DFT results

B on Ta's site in amorphous Cu50Ta50 (mean over sites) was studied in PBEsol on r2SCAN geometries (remark: the same calculation in r2SCAN missed its lab check; a learned potential made the glass; other atoms move most in some hops; some hops don't start from their lowest state; some hops differ from the host atom's; only 1 site gave a value; sites were chosen for an easy hop of the host's atom), where its vacancy-mechanism activation energy referenced to Ta self-diffusion, ΔE_m − E_b with E_b positive for attraction equals 0.60 eV.
Re substituting for Ta in amorphous Ir₄₅Ta₅₅ (mean over sites) was studied in r²SCAN (remark: this method missed its lab check; a learned potential made the glass; only 2 sites gave a value; sites were chosen for an easy hop of the host's atom), where its vacancy-mechanism activation energy referenced to Ta self-diffusion, ΔE_m − E_b with E_b positive for attraction equals 1.36 eV.
Rh on Ta's site in amorphous Ta50N32O18 (mean over sites) was studied in r²SCAN (remark: not checked against measurements; a learned potential made the glass; only 1 site gave a value; sites were chosen for an easy hop of the host's atom), where its vacancy-mechanism activation energy referenced to Ta self-diffusion, ΔE_m − E_b with E_b positive for attraction equals 0.59 eV.